Computed values

We ran r2SCAN + Boltzmann transport with a constant relaxation time on Hf2CuGe4 (Cmcm) (relaxed using the r2SCAN functional, c the shortest axis and b the longest) (remark: this method missed its lab check on Hall coefficients for a constant mean free path; a component's sign depends on the scattering that is assumed; so anisotropic that a polycrystal's value can lie far from the mean) and found that its ordinary weak-field Hall coefficient at 295 K (negative if electron-like) (field along a) is 10.2 ×10⁻¹⁰ m³/C, its ordinary weak-field Hall coefficient at 295 K (negative if electron-like) (field along b) is -0.739 ×10⁻¹⁰ m³/C, its ordinary weak-field Hall coefficient at 295 K (negative if electron-like) (field along c) is 8.16 ×10⁻¹⁰ m³/C and its ordinary weak-field Hall coefficient at 295 K (negative if electron-like) (averaged over directions) is 5.87 ×10⁻¹⁰ m³/C. We ran r2SCAN+SOC + Boltzmann transport with a constant mean free path on Ru3Sn7 (Im-3m) (r²SCAN geometry) (remark: the same calculation in r2SCAN missed its lab check) and found that its ordinary weak-field Hall coefficient at 295 K (negative if electron-like) is 10.9 ×10⁻¹⁰ m³/C. When Ta3Sb (Pm-3n) (r2SCAN structure) is calculated with LAK + Boltzmann transport with a constant mean free path (remark: the same calculation in r2SCAN missed its lab check), the ordinary weak-field Hall coefficient at 295 K (negative if electron-like) is 7.04 ×10⁻¹⁰ m³/C. We ran LAK + Boltzmann transport with a constant mean free path on YOsB2 (Pnma) (structure optimized with r2SCAN, axes chosen so that c > a > b) (remark: the same calculation in r2SCAN missed its lab check; a component's sign depends on the scattering that is assumed) and found that its ordinary weak-field Hall coefficient at 295 K (negative if electron-like) (field along a) is -12.0 ×10⁻¹⁰ m³/C, its ordinary weak-field Hall coefficient at 295 K (negative if electron-like) (field along b) is 8.73 ×10⁻¹⁰ m³/C, its ordinary weak-field Hall coefficient at 295 K (negative if electron-like) (field along c) is -0.160 ×10⁻¹⁰ m³/C and its ordinary weak-field Hall coefficient at 295 K (negative if electron-like) (averaged over directions) is -1.15 ×10⁻¹⁰ m³/C. When tetragonal Mo2B (I4/mcm) (r2SCAN structure) is calculated with LAK + Boltzmann transport with a constant mean free path (remark: the same calculation in r2SCAN missed its lab check; the lattice has imaginary phonons at 295 K in one or more functionals), the ordinary weak-field Hall coefficient at 295 K (negative if electron-like) (field along a) is -2.26 ×10⁻¹⁰ m³/C, the ordinary weak-field Hall coefficient at 295 K (negative if electron-like) (field along c) is -0.801 ×10⁻¹⁰ m³/C and the ordinary weak-field Hall coefficient at 295 K (negative if electron-like) (averaged over directions) is -1.77 ×10⁻¹⁰ m³/C. When Hf2CuSb3 (P-4m2) (r²SCAN geometry) is calculated with r2SCAN+SOC + Boltzmann transport with a constant relaxation time (remark: the same calculation in r2SCAN missed its lab check on Hall coefficients for a constant mean free path; a component's sign depends on the scattering that is assumed; so anisotropic that a polycrystal's value can lie far from the mean), the ordinary weak-field Hall coefficient at 295 K (negative if electron-like) (field along a) is 2.30 ×10⁻¹⁰ m³/C, the ordinary weak-field Hall coefficient at 295 K (negative if electron-like) (field along c) is 1.45 ×10⁻¹⁰ m³/C and the ordinary weak-field Hall coefficient at 295 K (negative if electron-like) (averaged over directions) is 2.01 ×10⁻¹⁰ m³/C. When CaRh2P2 (I4/mmm) (r²SCAN geometry) is calculated with LAK + Boltzmann transport with a constant relaxation time (remark: the same calculation in r2SCAN missed its lab check on Hall coefficients for a constant mean free path; so anisotropic that a polycrystal's value can lie far from the mean), the ordinary weak-field Hall coefficient at 295 K (negative if electron-like) (field along a) is 0.279 ×10⁻¹⁰ m³/C, the ordinary weak-field Hall coefficient at 295 K (negative if electron-like) (field along c) is 3.38 ×10⁻¹⁰ m³/C and the ordinary weak-field Hall coefficient at 295 K (negative if electron-like) (averaged over directions) is 1.31 ×10⁻¹⁰ m³/C. When rock-salt SnSb (Fm-3m) is calculated with RPBE + Boltzmann transport with electron-phonon scattering (remark: the same calculation in r2SCAN missed its lab check on Hall coefficients for a constant mean free path; without dispersion, so weakly bound layers or chains may lie too far apart; the phonons aren't converged), the ordinary weak-field Hall coefficient at 295 K (negative if electron-like) is -1.26 ×10⁻¹⁰ m³/C and the phonon-limited Hall mobility at 295 K is 8.8 cm²/(V s). When NiRhP (P-62m) (r²SCAN geometry) is calculated with PBEsol + Boltzmann transport with a constant mean free path (remark: the same calculation in r2SCAN missed its lab check; the mean Hall coefficient's sign depends on the scattering that is assumed), the ordinary weak-field Hall coefficient at 295 K (negative if electron-like) (field along a) is 4.24 ×10⁻¹⁰ m³/C, the ordinary weak-field Hall coefficient at 295 K (negative if electron-like) (field along c) is 1.68 ×10⁻¹⁰ m³/C and the ordinary weak-field Hall coefficient at 295 K (negative if electron-like) (averaged over directions) is 3.39 ×10⁻¹⁰ m³/C. We ran r2SCAN+SOC + Boltzmann transport with a constant relaxation time on La5Ru2 (C2/c) (r2SCAN-optimized geometry with lattice parameters b < c < a) (remark: the same calculation in r2SCAN missed its lab check on Hall coefficients for a constant mean free path) and found that its ordinary weak-field Hall coefficient at 295 K (negative if electron-like) (averaged over directions) is -0.538 ×10⁻¹⁰ m³/C. When fcc Cs (r²SCAN geometry) is calculated with PBEsol + Boltzmann transport with a constant mean free path (remark: the same calculation in r2SCAN missed its lab check), the ordinary weak-field Hall coefficient at 295 K (negative if electron-like) is -6.19 ×10⁻¹⁰ m³/C. We ran r2SCAN+SOC + Boltzmann transport with a constant relaxation time on HfNi3 (R-3m) (r²SCAN geometry) (remark: the same calculation in r2SCAN missed its lab check on Hall coefficients for a constant mean free path; the mean Hall coefficient's sign depends on the scattering that is assumed; so anisotropic that a polycrystal's value can lie far from the mean) and found that its ordinary weak-field Hall coefficient at 295 K (negative if electron-like) (field along a) is 12.5 ×10⁻¹⁰ m³/C, its ordinary weak-field Hall coefficient at 295 K (negative if electron-like) (field along c) is 44.7 ×10⁻¹⁰ m³/C and its ordinary weak-field Hall coefficient at 295 K (negative if electron-like) (averaged over directions) is 23.2 ×10⁻¹⁰ m³/C. We ran LAK + Boltzmann transport with a constant mean free path on Hf5NiSb3 (P6_3/mcm) (r²SCAN geometry) (remark: the same calculation in r2SCAN missed its lab check; the mean Hall coefficient's sign depends on the scattering that is assumed; so anisotropic that a polycrystal's value can lie far from the mean) and found that its ordinary weak-field Hall coefficient at 295 K (negative if electron-like) (field along a) is 3.59 ×10⁻¹⁰ m³/C, its ordinary weak-field Hall coefficient at 295 K (negative if electron-like) (field along c) is 0.288 ×10⁻¹⁰ m³/C and its ordinary weak-field Hall coefficient at 295 K (negative if electron-like) (averaged over directions) is 2.49 ×10⁻¹⁰ m³/C. We ran HSE06 + Boltzmann transport with a constant relaxation time on Hf5Sn3 (P6_3/mcm) (r²SCAN geometry) (remark: the same calculation in r2SCAN missed its lab check on Hall coefficients for a constant mean free path) and found that its ordinary weak-field Hall coefficient at 295 K (negative if electron-like) (field along a) is 1.03 ×10⁻¹⁰ m³/C, its ordinary weak-field Hall coefficient at 295 K (negative if electron-like) (field along c) is 16.3 ×10⁻¹⁰ m³/C and its ordinary weak-field Hall coefficient at 295 K (negative if electron-like) (averaged over directions) is 6.11 ×10⁻¹⁰ m³/C. When YZnSn (P6_3/mmc) (r²SCAN geometry) is calculated with HSE06 + Boltzmann transport with a constant relaxation time (remark: the same calculation in r2SCAN missed its lab check on Hall coefficients for a constant mean free path), the ordinary weak-field Hall coefficient at 295 K (negative if electron-like) (field along a) is -8.62 ×10⁻¹⁰ m³/C, the ordinary weak-field Hall coefficient at 295 K (negative if electron-like) (field along c) is 10.5 ×10⁻¹⁰ m³/C and the ordinary weak-field Hall coefficient at 295 K (negative if electron-like) (averaged over directions) is -2.25 ×10⁻¹⁰ m³/C. We ran PBEsol + Boltzmann transport with a constant mean free path on ScNiSn (P-62m) (r2SCAN structure) (remark: the same calculation in r2SCAN missed its lab check; so anisotropic that a polycrystal's value can lie far from the mean) and found that its ordinary weak-field Hall coefficient at 295 K (negative if electron-like) (field along a) is 1.72 ×10⁻¹⁰ m³/C, its ordinary weak-field Hall coefficient at 295 K (negative if electron-like) (field along c) is 43.7 ×10⁻¹⁰ m³/C and its ordinary weak-field Hall coefficient at 295 K (negative if electron-like) (averaged over directions) is 15.7 ×10⁻¹⁰ m³/C. When NiGa5 (I4/mcm) (r2SCAN structure) is calculated with PBEsol + Boltzmann transport with a constant mean free path (remark: the same calculation in r2SCAN missed its lab check; the mean Hall coefficient's sign depends on the scattering that is assumed; so anisotropic that a polycrystal's value can lie far from the mean), the ordinary weak-field Hall coefficient at 295 K (negative if electron-like) (field along a) is 0.805 ×10⁻¹⁰ m³/C, the ordinary weak-field Hall coefficient at 295 K (negative if electron-like) (field along c) is -3.77 ×10⁻¹⁰ m³/C and the ordinary weak-field Hall coefficient at 295 K (negative if electron-like) (averaged over directions) is -0.720 ×10⁻¹⁰ m³/C. When ThCr2Si2-type SrRh2As2 (r²SCAN geometry) is calculated with LAK + Boltzmann transport with a constant mean free path (remark: the same calculation in r2SCAN missed its lab check; the mean Hall coefficient's sign depends on the scattering that is assumed), the ordinary weak-field Hall coefficient at 295 K (negative if electron-like) (field along a) is 0.156 ×10⁻¹⁰ m³/C, the ordinary weak-field Hall coefficient at 295 K (negative if electron-like) (field along c) is -1.65 ×10⁻¹⁰ m³/C and the ordinary weak-field Hall coefficient at 295 K (negative if electron-like) (averaged over directions) is -0.445 ×10⁻¹⁰ m³/C. We ran HSE06 + Boltzmann transport with a constant mean free path on Na3Hg2 (P4_2/mnm) (r²SCAN geometry) (remark: the same calculation in r2SCAN missed its lab check; so anisotropic that a polycrystal's value can lie far from the mean) and found that its ordinary weak-field Hall coefficient at 295 K (negative if electron-like) (field along a) is 1.51 ×10⁻¹⁰ m³/C, its ordinary weak-field Hall coefficient at 295 K (negative if electron-like) (field along c) is -17.3 ×10⁻¹⁰ m³/C and its ordinary weak-field Hall coefficient at 295 K (negative if electron-like) (averaged over directions) is -4.75 ×10⁻¹⁰ m³/C. When Li5Tl2 (R-3m) (r2SCAN structure) is calculated with LAK + Boltzmann transport with a constant mean free path (remark: the same calculation in r2SCAN missed its lab check; a component's sign depends on the scattering that is assumed), the ordinary weak-field Hall coefficient at 295 K (negative if electron-like) (field along a) is 1.09 ×10⁻¹⁰ m³/C, the ordinary weak-field Hall coefficient at 295 K (negative if electron-like) (field along c) is 1.06 ×10⁻¹⁰ m³/C and the ordinary weak-field Hall coefficient at 295 K (negative if electron-like) (averaged over directions) is 1.08 ×10⁻¹⁰ m³/C. When Pt5CdP (P4/mmm) (r2SCAN structure) is calculated with LAK + Boltzmann transport with a constant relaxation time (remark: the same calculation in r2SCAN missed its lab check on Hall coefficients for a constant mean free path; a component's sign depends on the scattering that is assumed), the ordinary weak-field Hall coefficient at 295 K (negative if electron-like) (field along a) is 2.59 ×10⁻¹⁰ m³/C, the ordinary weak-field Hall coefficient at 295 K (negative if electron-like) (field along c) is 0.109 ×10⁻¹⁰ m³/C and the ordinary weak-field Hall coefficient at 295 K (negative if electron-like) (averaged over directions) is 1.76 ×10⁻¹⁰ m³/C. When Sc2Rh5GaB2 (P4/mbm) (r²SCAN geometry) is calculated with HSE06 + Boltzmann transport with a constant relaxation time (remark: the same calculation in r2SCAN missed its lab check on Hall coefficients for a constant mean free path; so anisotropic that a polycrystal's value can lie far from the mean), the ordinary weak-field Hall coefficient at 295 K (negative if electron-like) (field along a) is 5.95 ×10⁻¹⁰ m³/C, the ordinary weak-field Hall coefficient at 295 K (negative if electron-like) (field along c) is 15.8 ×10⁻¹⁰ m³/C and the ordinary weak-field Hall coefficient at 295 K (negative if electron-like) (averaged over directions) is 9.25 ×10⁻¹⁰ m³/C. We ran r2SCAN+SOC + Boltzmann transport with a constant relaxation time on L12 NbZn3 (r²SCAN geometry) (remark: the same calculation in r2SCAN missed its lab check on Hall coefficients for a constant mean free path; the mean Hall coefficient's sign depends on the scattering that is assumed) and found that its ordinary weak-field Hall coefficient at 295 K (negative if electron-like) is -2.35 ×10⁻¹⁰ m³/C. When HgIn (R-3m) (r²SCAN geometry) is calculated with r2SCAN+SOC + Boltzmann transport with a constant mean free path (remark: the same calculation in r2SCAN missed its lab check), the ordinary weak-field Hall coefficient at 295 K (negative if electron-like) (field along a) is -0.357 ×10⁻¹⁰ m³/C, the ordinary weak-field Hall coefficient at 295 K (negative if electron-like) (field along c) is -0.407 ×10⁻¹⁰ m³/C and the ordinary weak-field Hall coefficient at 295 K (negative if electron-like) (averaged over directions) is -0.374 ×10⁻¹⁰ m³/C. We ran LAK + Boltzmann transport with a constant relaxation time on β-PdBi2 (r²SCAN geometry) (remark: the same calculation in r2SCAN missed its lab check on Hall coefficients for a constant mean free path; without dispersion, so weakly bound layers or chains may lie too far apart; the lattice has imaginary phonons at 295 K in one or more functionals) and found that its ordinary weak-field Hall coefficient at 295 K (negative if electron-like) (field along a) is -1.17 ×10⁻¹⁰ m³/C, its ordinary weak-field Hall coefficient at 295 K (negative if electron-like) (field along c) is -1.76 ×10⁻¹⁰ m³/C and its ordinary weak-field Hall coefficient at 295 K (negative if electron-like) (averaged over directions) is -1.36 ×10⁻¹⁰ m³/C. When Lu4Ni13C4 (Cmmm) (r2SCAN structure, axes c < a < b) is calculated with LAK + Boltzmann transport with a constant mean free path (remark: the same calculation in r2SCAN missed its lab check; a component's sign depends on the scattering that is assumed), the ordinary weak-field Hall coefficient at 295 K (negative if electron-like) (field along a) is -1.77 ×10⁻¹⁰ m³/C, the ordinary weak-field Hall coefficient at 295 K (negative if electron-like) (field along b) is 4.45 ×10⁻¹⁰ m³/C, the ordinary weak-field Hall coefficient at 295 K (negative if electron-like) (field along c) is -1.15 ×10⁻¹⁰ m³/C and the ordinary weak-field Hall coefficient at 295 K (negative if electron-like) (averaged over directions) is 0.510 ×10⁻¹⁰ m³/C. When SnNb3S6 (P6_322) (r²SCAN geometry) is calculated with LAK + Boltzmann transport with a constant mean free path (remark: the same calculation in r2SCAN missed its lab check; so anisotropic that a polycrystal's value can lie far from the mean), the ordinary weak-field Hall coefficient at 295 K (negative if electron-like) (field along a) is 8.49 ×10⁻¹⁰ m³/C, the ordinary weak-field Hall coefficient at 295 K (negative if electron-like) (field along c) is 15.8 ×10⁻¹⁰ m³/C and the ordinary weak-field Hall coefficient at 295 K (negative if electron-like) (averaged over directions) is 10.9 ×10⁻¹⁰ m³/C. We ran HSE06 + Boltzmann transport with a constant mean free path on La6Ge3I5 (C2/m) (r2SCAN-optimized geometry with lattice parameters b < c < a) (remark: the same calculation in r2SCAN missed its lab check; without dispersion, so weakly bound layers or chains may lie too far apart; so anisotropic that a polycrystal's value can lie far from the mean) and found that its ordinary weak-field Hall coefficient at 295 K (negative if electron-like) (averaged over directions) is -27.5 ×10⁻¹⁰ m³/C. When Li2CdSn (Fm-3m) (r²SCAN geometry) is calculated with r2SCAN+SOC + Boltzmann transport with a constant mean free path (remark: the same calculation in r2SCAN missed its lab check; the lattice has imaginary phonons at 295 K in one or more functionals; the mean Hall coefficient's sign depends on the scattering that is assumed), the ordinary weak-field Hall coefficient at 295 K (negative if electron-like) is -0.317 ×10⁻¹⁰ m³/C. When body-centered cubic K (r²SCAN geometry) is calculated with r2SCAN + Boltzmann transport with a constant relaxation time (remark: this method missed its lab check on Hall coefficients for a constant mean free path), the ordinary weak-field Hall coefficient at 295 K (negative if electron-like) is -4.78 ×10⁻¹⁰ m³/C. We ran PBEsol + Boltzmann transport with a constant mean free path on SrNiSn3 (I4mm) (r²SCAN geometry) (remark: the same calculation in r2SCAN missed its lab check; a component's sign depends on the scattering that is assumed) and found that its ordinary weak-field Hall coefficient at 295 K (negative if electron-like) (field along a) is 0.765 ×10⁻¹⁰ m³/C, its ordinary weak-field Hall coefficient at 295 K (negative if electron-like) (field along c) is 0.503 ×10⁻¹⁰ m³/C and its ordinary weak-field Hall coefficient at 295 K (negative if electron-like) (averaged over directions) is 0.677 ×10⁻¹⁰ m³/C. When SrPt2Cd4 (P4_2/mnm) (r²SCAN geometry) is calculated with r2SCAN+SOC + Boltzmann transport with a constant relaxation time (remark: the same calculation in r2SCAN missed its lab check on Hall coefficients for a constant mean free path; a component's sign depends on the scattering that is assumed), the ordinary weak-field Hall coefficient at 295 K (negative if electron-like) (field along a) is 0.786 ×10⁻¹⁰ m³/C, the ordinary weak-field Hall coefficient at 295 K (negative if electron-like) (field along c) is 1.72 ×10⁻¹⁰ m³/C and the ordinary weak-field Hall coefficient at 295 K (negative if electron-like) (averaged over directions) is 1.10 ×10⁻¹⁰ m³/C.